Computed values

compound; case; theory; remark; per-cell infrared absorption intensity summed over x and y in the surface plane [km/mol]
α-cristobalite SiO2(101) with a single-silanol density of 4.9 nm⁻²; "band of the Si-O stretch of OH bonded to Si (mixed with the bend of OH bonded to Si; motion of the slab's own bonds; 5 modes per cell) at the reacting site before the step O-SiMe3* + ZrCl4 → O-ZrCl3* + SiMe3Cl (earlier: SiMe3(NMe2) binds at O-H and loses NMe2 as HNMe2), simulation cell of 1.6 nm²"; GGA-PBEsol; "not checked against measurements; rough, from few k-points"; 490